Computed values

formula  system  method  remark  result
reduced-density amorphous InGaZnO4 (ρ = 5.53 g cm⁻³)  O atom (of a hydroxyl; neighbours Ga at 1.87 Å (which has 4 O), In at 2.22 Å (6 O); H at 0.980 Å; 0.98 Å from the defect) at interstitial H (charge +1; as a hydroxyl; nearest metals Ga at 2.4 Å, In at 2.7 Å, Ga at 2.8 Å, Zn at 2.9 Å and Ga at 2.9 Å), spectrum broadened by 1 eV, photon energies calibrated using the experimental ZnO peak  LAK with a full core hole on r²SCAN geometries  not checked against measurements; a learned potential made the glass  X-ray absorption cross section at the single peak of the oxygen K edge 1.37 Mb
amorphous In-Ga-Zn-O (In:Ga:Zn = 10:1:1)  O atom (neighbours Ga at 1.85 Å (which has 4 O), In at 2.04 Å (5 O), In at 2.22 Å (5 O); 2.87 Å from the defect) at an O vacancy (charge +2; the missing O was bonded to 3 In; nearest metals In at 2.3 Å, In at 2.5 Å, In at 3.0 Å, In at 3.2 Å and In at 3.5 Å), spectrum broadened by 1 eV, photon energies calibrated using the experimental ZnO peak  r²SCAN with a full core hole  not checked against measurements; a learned potential made the glass  O K-edge XAS peak cross-section (1st of 3 peaks) 0.75 Mb; O K-edge XAS intensity at the top of peak 2 of 3 (as a cross section) 0.73 Mb; maximum cross-section of the 3rd of 3 peaks in the O K-edge absorption spectrum 0.79 Mb
amorphous In-Ga-Zn-O (In:Ga:Zn = 2:1:2)  O atom (of a hydroxyl; neighbours Zn at 1.97 Å (which has 5 O), In at 2.25 Å (6 O); H at 0.983 Å; 0.98 Å from the defect) at interstitial H (charge +1; as a hydroxyl; nearest metals Ga at 2.3 Å, Zn at 2.5 Å, In at 2.5 Å, Ga at 2.6 Å and Zn at 2.9 Å), spectrum broadened by 1 eV, photon energies calibrated using the experimental ZnO peak  LAK with a full core hole on r²SCAN geometries  not checked against measurements; a learned potential made the glass  O K-edge XAS peak cross-section (1st of 2 peaks) 1.35 Mb; O K-edge XAS intensity at the top of peak 2 of 2 (as a cross section) 0.42 Mb
amorphous In-Ga-Zn-O (In:Ga:Zn = 3:1:2)  O atom (of a hydroxyl; neighbours In at 2.13 Å (which has 5 O), In at 2.16 Å (6 O); H at 0.973 Å; 0.97 Å from the defect) at interstitial H (charge +1; as a hydroxyl; nearest metals In at 2.6 Å, In at 2.7 Å, Ga at 2.9 Å, In at 3.0 Å and Ga at 3.1 Å), spectrum broadened by 1 eV, photon energies calibrated using the experimental ZnO peak  r²SCAN with a full core hole  not checked against measurements; a learned potential made the glass  O K-edge XAS peak cross-section (1st of 2 peaks) 1.50 Mb; O K-edge XAS intensity at the top of peak 2 of 2 (as a cross section) 0.35 Mb
amorphous In-Ga-Zn-O (In:Ga:Zn = 4:2:3)  O atom (of a hydroxyl; neighbours In at 2.08 Å (which has 6 O), In at 2.18 Å (5 O), Zn at 2.27 Å (5 O); H at 1.010 Å; 1.01 Å from the defect) at interstitial H (charge +1; as a hydroxyl; nearest metals Zn at 2.5 Å, Zn at 2.5 Å, In at 2.5 Å, Ga at 2.8 Å and Ga at 2.8 Å), spectrum broadened by 1 eV, photon energies calibrated using the experimental ZnO peak  LAK with a full core hole on r²SCAN geometries  not checked against measurements; a learned potential made the glass  O K-edge XAS peak cross-section (1st of 3 peaks) 0.54 Mb; O K-edge XAS intensity at the top of peak 2 of 3 (as a cross section) 0.70 Mb; maximum cross-section of the 3rd of 3 peaks in the O K-edge absorption spectrum 1.11 Mb
amorphous In-Ga-Zn-O (In:Ga:Zn = 5:1:3)  O atom (neighbours Ga at 1.84 Å (which has 4 O), In at 2.18 Å (6 O), In at 2.20 Å (6 O), Zn at 2.21 Å (4 O)), quenched structure 1, no defects, broadening of 1 eV, energy axis shifted so the ZnO peak matches experiment  r²SCAN with half a core hole  not checked against measurements; a learned potential made the glass  O K-edge XAS peak cross-section (1st of 2 peaks) 1.19 Mb; O K-edge XAS intensity at the top of peak 2 of 2 (as a cross section) 0.93 Mb
amorphous indium gallium oxide with an atomic In:Ga ratio of 1:1  O atom (neighbours Ga at 1.86 Å (which has 5 O), Ga at 1.88 Å (6 O), In at 2.07 Å (4 O); 3.52 Å from the defect) at an O vacancy (charge 0; the missing O was bonded to 1 In and 3 Ga; nearest metals In at 1.5 Å, Ga at 1.6 Å, Ga at 2.7 Å, Ga at 2.7 Å and Ga at 3.1 Å), spectrum broadened by 1 eV, photon energies calibrated using the experimental ZnO peak  r²SCAN with half a core hole  not checked against measurements; a learned potential made the glass; includes a lasting rearrangement of the glass  O K-edge XAS peak cross-section (1st of 4 peaks) 0.84 Mb; O K-edge XAS intensity at the top of peak 2 of 4 (as a cross section) 0.93 Mb; maximum cross-section of the 3rd of 4 peaks in the O K-edge absorption spectrum 0.84 Mb; O K-edge NEXAFS peak height (absolute cross section, 4th of 4 peaks) 0.87 Mb
amorphous In-Zn oxide (In:Zn = 1:3)  O atom (neighbours In at 2.13 Å (which has 6 O), In at 2.15 Å (6 O), In at 2.16 Å (6 O), Zn at 2.28 Å (3 O); 3.62 Å from the defect) at an O vacancy (charge 0; the missing O was bonded to 1 In and 3 Zn; nearest metals Zn at 1.7 Å, Zn at 1.9 Å, In at 2.2 Å, Zn at 2.4 Å and Zn at 3.1 Å), 1 eV broadening, energy scale calibrated to ZnO's measured peak  r²SCAN with a full core hole  not checked against measurements; a learned potential made the glass; it may ionize in a larger cell  O K-edge XAS peak cross-section (1st of 3 peaks) 1.04 Mb; O K-edge XAS intensity at the top of peak 2 of 3 (as a cross section) 0.84 Mb; maximum cross-section of the 3rd of 3 peaks in the O K-edge absorption spectrum 0.35 Mb
amorphous In-Ga-Zn-O (In:Ga:Zn = 1:3:6)  O atom (neighbours Ga at 1.87 Å (which has 4 O), Zn at 1.92 Å (3 O), Zn at 1.95 Å (4 O), Zn at 2.14 Å (4 O)), quenched structure 2, no defects, broadening of 1 eV, energy axis shifted so the ZnO peak matches experiment  LAK with a full core hole on r²SCAN geometries  not checked against measurements; a learned potential made the glass  O K-edge XAS peak cross-section (1st of 2 peaks) 1.25 Mb; O K-edge XAS intensity at the top of peak 2 of 2 (as a cross section) 0.47 Mb
amorphous In-Ga-Zn-O (In:Ga:Zn = 2:1:1)  O atom (neighbours Zn at 1.87 Å (which has 4 O), In at 2.16 Å (6 O), In at 2.25 Å (5 O), In at 2.26 Å (5 O); 2.75 Å from the defect) at an O vacancy (charge +2; the missing O was bonded to 3 In and 1 Zn; nearest metals In at 2.2 Å, In at 2.2 Å, In at 2.4 Å, Zn at 2.9 Å and In at 3.6 Å), spectrum broadened by 1 eV, photon energies calibrated using the experimental ZnO peak  r²SCAN with a full core hole  not checked against measurements; a learned potential made the glass; includes a lasting rearrangement of the glass  O K-edge XAS peak cross-section (1st of 4 peaks) 1.05 Mb; O K-edge XAS intensity at the top of peak 2 of 4 (as a cross section) 0.71 Mb; maximum cross-section of the 3rd of 4 peaks in the O K-edge absorption spectrum 0.48 Mb; O K-edge NEXAFS peak height (absolute cross section, 4th of 4 peaks) 0.49 Mb
amorphous In-Ga-Zn oxide (In:Ga:Zn = 1:1:4)  O atom (neighbours Zn at 1.93 Å (which has 2 O), Zn at 2.05 Å (4 O), In at 2.14 Å (5 O), In at 2.15 Å (5 O); 3.14 Å from the defect) at an O vacancy (charge 0; the missing O was bonded to 1 In and 3 Zn; nearest metals Zn at 1.5 Å, Zn at 1.7 Å, Zn at 1.8 Å, In at 2.3 Å and Zn at 3.3 Å), 1 eV broadening, energy scale calibrated to ZnO's measured peak  LAK with a full core hole on r²SCAN geometries  not checked against measurements; a learned potential made the glass  O K-edge XAS peak cross-section (1st of 3 peaks) 0.77 Mb; O K-edge XAS intensity at the top of peak 2 of 3 (as a cross section) 0.84 Mb; maximum cross-section of the 3rd of 3 peaks in the O K-edge absorption spectrum 0.43 Mb
amorphous In-Ga-Zn-O (In:Ga:Zn = 4:1:1)  O atom (neighbours Ga at 1.87 Å (which has 5 O), In at 2.08 Å (6 O), In at 2.14 Å (5 O); 2.56 Å from the defect) at an O vacancy (charge 0; the missing O was bonded to 3 In and 1 Zn; nearest metals In at 1.7 Å, In at 2.1 Å, Zn at 2.3 Å, In at 2.4 Å and Zn at 3.3 Å), spectrum broadened by 1 eV, photon energies calibrated using the experimental ZnO peak  r²SCAN with half a core hole  not checked against measurements; a learned potential made the glass; it may ionize in a larger cell  O K-edge XAS peak cross-section (1st of 2 peaks) 1.10 Mb; O K-edge XAS intensity at the top of peak 2 of 2 (as a cross section) 0.46 Mb
In2O3 with an amorphous structure  O atom (neighbours In at 2.04 Å (which has 4 O), In at 2.08 Å (6 O), In at 2.15 Å (5 O); 2.31 Å from the defect) at an O vacancy (charge 0; the missing O was bonded to 4 In; nearest metals In at 1.8 Å, In at 2.0 Å, In at 2.6 Å, In at 3.0 Å and In at 3.7 Å), spectrum broadened by 1 eV, photon energies calibrated using the experimental ZnO peak  r²SCAN with a full core hole  not checked against measurements; a learned potential made the glass; it may ionize in a larger cell  O K-edge XAS peak cross-section (1st of 4 peaks) 0.84 Mb; O K-edge XAS intensity at the top of peak 2 of 4 (as a cross section) 0.78 Mb; maximum cross-section of the 3rd of 4 peaks in the O K-edge absorption spectrum 0.74 Mb; O K-edge NEXAFS peak height (absolute cross section, 4th of 4 peaks) 0.62 Mb
amorphous In-Ga-Zn oxide (In:Ga:Zn = 1:1:2)  O atom (neighbours Ga at 1.80 Å (which has 4 O), Ga at 1.96 Å (6 O), In at 2.09 Å (5 O)), defect-free, quenched sample 2, 1 eV broadening, energy scale calibrated to ZnO's measured peak  r²SCAN with a full core hole  not checked against measurements; a learned potential made the glass  O K-edge XAS peak cross-section (1st of 4 peaks) 1.00 Mb; O K-edge XAS intensity at the top of peak 2 of 4 (as a cross section) 0.73 Mb; maximum cross-section of the 3rd of 4 peaks in the O K-edge absorption spectrum 0.74 Mb; O K-edge NEXAFS peak height (absolute cross section, 4th of 4 peaks) 0.48 Mb
amorphous In-Ga-Zn-O (In:Ga:Zn = 5:1:6)  O atom (neighbours In at 2.14 Å (which has 6 O), In at 2.20 Å (5 O), In at 2.21 Å (6 O)), quenched structure 2, no defects, broadening of 1 eV, energy axis shifted so the ZnO peak matches experiment  LAK with a full core hole on r²SCAN geometries  not checked against measurements; a learned potential made the glass  O K-edge XAS peak cross-section (1st of 2 peaks) 0.99 Mb; O K-edge XAS intensity at the top of peak 2 of 2 (as a cross section) 0.96 Mb